Computed values

Crystal, Space group, Functional, E_f [eV/atom]
Mg2ZnO3, Immm, r²SCAN, -2.6
BaIrRhC2, "I-4m2, no. 119", r2SCAN-L, 0.0